Computed values

| Compound | Symmetry | Theory | Anisotropic Eliashberg Tc [K] |
|---|---|---|---|
| CaZnB₂ | R3m, rhombohedral | anisotropic Eliashberg theory in PBEsol | 26.6 |